Computed values

formula  system  functional  remark  activation energy (E_a) relative to the adsorbed reactant state [eV]
reaction Mo((CH3)3CN)2(N(CH3)2)2* → Mo((CH3)3CN)2(N(CH3)2)* + N(CH3)2* on Mo(110) precovered with 1.7 N(CH3)2 per nm²  lateral cell area: 1.75 nm²  RPBE//rev-vdW-DF2  the reactant is unbound in this method, so this means little  0.53
the reaction Ru(acac)2* → Ru(CH3C(O)CHC(CH2)O)(acac)* + H* on Ru(0001)  acac: acetylacetonate  optB88-vdW//rev-vdW-DF2  the same calculation in rev-vdW-DF2 missed its lab check  0.32